DFT results

Ti3V2S2Se8 (P3m1) by GGA-PBE -> DOS near EF (about ±0.4 eV) 0.491 states/eV per atom, spin polarization ratio near the Fermi energy 9.49 %, largest local magnetic moment (spin contribution) 1.120 μB
In4Al2P3Sb3 (Cm) by r²SCAN -> CBM effective mass 0.09 m₀